Within r2SCAN+U, rhombohedral BaCo₂V₂O₈ (R-3, rhombohedral) is found to have a magnetic ordering temperature in the mean-field approximation of 20 K, a T_CW of -36 K, an energy span of the magnon dispersion of 2.7 meV, a spin-wave velocity along the fastest direction of 0.31 km s⁻¹ and a min. magnon speed of 0.16 km s⁻¹.
tetragonal V₄SiSb₂ (I4/mcm, tetragonal) was studied in r²SCAN (remark: With all its spins parallel, the crystal lies 89 meV per spin above this order in r2SCAN, which is far less than in the model. So its spins don't follow the model, and none of these values can be relied on), where its magnetic ordering temperature in the mean-field approximation equals 1300 K, its T_CW equals -1670 K, its energy span of the magnon dispersion equals 513 meV and its spin-wave velocity along the fastest direction equals 160 km s⁻¹.